Computed values

According to DD-PBE0 on HSE06 geometries, Al on Si's site next to Te on Si's site in diamond cubic Si (space group Fd-3m) (charge 0, spin 1/2, about C3v symmetry, nucleus: Si with 4 Si at 2.36 Å, 4.49 Å from the atom with the most spin, mean of 3 alike) (remark: the cell is far too small for this state; the isotropic part lacks core polarization) has a ²⁹Si Fermi contact term of -21.4 MHz and an anisotropic part b of the silicon-29 hyperfine interaction (where A∥ = a + 2b) of 0.05 MHz. At the PBEsol on HSE06 geometries level, a chlorine-on-carbon substitution paired with a phosphorus-on-carbon substitution in 4H-SiC (space group P6_3mc) (4H polytype, charge -1, spin 1/2, on the hexagonal site of C and the quasi-cubic site of C, about C1 symmetry, nucleus: Si with 3 C at 1.83 to 1.84 Å and 1 Cl at 2.38 Å, with the most spin) (remark: probably depends on the cell's size; the isotropic part lacks core polarization) shows a ²⁹Si Fermi contact term of -40.5 MHz and an anisotropic part b of the silicon-29 hyperfine interaction (where A∥ = a + 2b) of -27.0 MHz.